* cubic PrPd₂In (Fm3̄m, #225): SevenNet-l3i5 (machine-learned potential) ΔEf -0.7 eV/atom